DFT results

We ran PET-OMat-S (machine-learned potential) on CdPtInPb in F-43m, No. 216 and found that its mean atomic volume is 22.8 Å^3/atom.